First-principles data

CH₃CH₂OH* → CH₃CHOH* + H* on Ru(0001) precovered with 5.9 Cl/nm², slab cell with a surface area of 1.02 nm²
functional: rev-vdW-DF2
remark: this method missed its lab check on clean surfaces' barriers; any barrier to entering the layer is left out
apparent activation energy relative to the gas-phase reactant: -0.05 eV